DFT results

With HSE06, we obtain for the hafnium-sulfur pair (Hf_Si–S_O) in alpha-quartz silicon dioxide a binding energy (positive if they attract) (Fermi level at mid-gap) of 0.12 eV and a binding energy (positive if they attract) (between neutral defects) of 0.12 eV.